Computed values

PET-OMat-S (machine-learned potential) predicts that OsWV$_{4}$ (#65) has a minimum optical phonon frequency ω$_{min}$ at the Γ point (imaginary modes negative) of 149.8 cm-1. HSE06 hybrid DFT gives PdCsH$_{3}$ (#194) a calculated band gap of 0.00 eV. GGA-PBEsol gives Ga7PSb6 (I-4m2) a shear modulus (VRH average) of 31.91 GPa, an isotropic Young's modulus in the Voigt–Reuss–Hill (VRH) scheme of 80.07 GPa, a C$_{11}$ of 100.9 GPa, a C$_{12}$ of 23.84 GPa, a C$_{13}$ of 39.08 GPa and a C$_{33}$ of 83.87 GPa. GGA-PBEsol predicts that Nb$_{3}$TiC$_{4}$ (#221) has an E$_{f}$ of -0.74 eV atom⁻¹. r2SCAN meta-GGA gives Sc3CoIn2 (P4/mmm) (-1.2% biaxial strain in the (110) plane) a spin polarization ratio near the Fermi energy of 6.18 %, a maximum site-projected spin moment of 1.556 μ_B, an energy relative to the unstrained structure of 3.161 meV atom⁻¹ and a mean biaxial stress (tension positive) of -2.151 GPa. PET-OMat-S (machine-learned potential) gives NiCoSrBaO$_{6}$ (#216) a longitudinal sound speed in the polycrystalline material of 5.728 km s⁻¹, a S-wave velocity of the polycrystalline material of 2.966 km s⁻¹ and a θ$_{D}$ from the mean sound velocity of 428.4 K. MACE-MPA-0 (machine-learned potential) predicts that CuCa$_{4}$ (#221) has a minimum optical phonon frequency ω$_{min}$ at the Γ point (imaginary modes negative) of 52.17 cm-1. r2SCAN meta-GGA predicts that TiVTa2C4 (P2/m) has an electronic DOS in a window of about ±0.2 eV centered on the Fermi energy of 0.400 states/eV per atom.